| compound | case | method | remark | isotropic ⁶⁹Ga hyperfine coupling [MHz] | principal ⁶⁹Ga hyperfine value (smallest in size) [MHz] | principal ⁶⁹Ga hyperfine value (middle in size) [MHz] | principal ⁶⁹Ga hyperfine value (largest in size) [MHz] |
|---|---|---|---|---|---|---|---|
| a-InGaZnO4 model prepared by cooling at 270 K/ps | Ga atom (neighbours O at 1.81, 1.83, 1.89 and 1.93 Å; H at 2.04 Å; nearest metal Zn at 3.13 Å; 2.04 Å from the defect) at interstitial H (charge 0; as H on metal; nearest metals Zn at 1.8 Å, Ga at 2.0 Å, Zn at 2.7 Å, In at 3.1 Å and Ga at 3.1 Å) | HSE06 on r²SCAN geometries | a learned potential made the glass; the structure isn't a minimum in HSE06; this method's Ga and In couplings were 30 to 70% too small in two measured radicals; the isotropic part lacks core polarization; this form is never the stable one in HSE06 | -156 | -145 | -158 | -164 |
| amorphous form of Ga2O3 | Ga atom (neighbours O at 1.81, 1.86, 1.87 and 1.89 Å; nearest metal Ga at 2.93 Å; 4.45 Å from the defect) at an O vacancy (charge +1; the missing O was bonded to 3 Ga; nearest metals Ga at 1.7 Å, Ga at 1.7 Å, Ga at 2.5 Å, Ga at 3.1 Å and Ga at 3.1 Å) | r2SCAN | not checked against measurements; a learned potential made the glass; this method's Ga and In couplings were 30 to 70% too small in two measured radicals; the isotropic part lacks core polarization; this form is never the stable one in HSE06 | 55.3 | 53.9 | 54.1 | 57.9 |
| amorphous Ga-Zn oxide (Ga:Zn = 5:1) | Ga atom (neighbours O at 1.84, 1.89, 1.95, 2.01 and 2.02 Å; nearest metal Ga at 2.81 Å; 4.15 Å from the defect) at an O vacancy (charge +1; the missing O was bonded to 2 Ga and 2 Zn; nearest metals Ga at 1.8 Å, Zn at 2.0 Å, Zn at 2.2 Å, Ga at 2.3 Å and Ga at 3.2 Å) | r2SCAN | not checked against measurements; a learned potential made the glass; this method's Ga and In couplings were 30 to 70% too small in two measured radicals; the isotropic part lacks core polarization; this form is never the stable one in HSE06 | 103 | 99.0 | 100 | 110 |